[r²SCAN, for the best-conducting or the mean polarisation] Ti₂Ta₂In [I4/mmm, no. 139] (remark: above a zero of ε1 at 0.99 eV that is too damped to count): lowest plasmon energy (best-conducting or mean polarization) = 18.79 eV
[r²SCAN+rVV10] Na₂Ba₃ [I4/mmm, no. 139]: atomic volume = 55 Å3/atom